Q: What does PBEsol ΔSCF on r2SCAN+rVV10 geometries give for a surface Pt atom (bonded to 9 Pt, and to Cl and Mo of the adsorbate; 0.1 Å above the adsorbate-free surface's top heavy atom) beside intact adsorbed MoO2Cl2 on pristine platinum (111) substrate (coverage 0.94 per nm²) (remark: its lab check passed, but had no case like this; partly dissociated, with a bond stretched by over 18%)?
A: The Pt 4f7/2 core-level binding energy relative to E$_{F}$ (calibrated against one experimental peak) is 70.93 eV and the ΔE$_{B}$(Pt 4f7/2) relative to the substrate line is -0.14 eV.